First-principles data

intermetallic La3RhAl3Sn2 (P-62m); PET-OMat-S (machine-learned potential) (remark: without LO-TO splitting); highest Γ-point phonon frequency: 292 1/cm
Mg2Zn3SSe4 (R3m), +0.8% biaxial strain in the (10-10) plane; HSE06; minimum optical phonon frequency ω_min at the Γ point (imaginary modes negative): 37.39 1/cm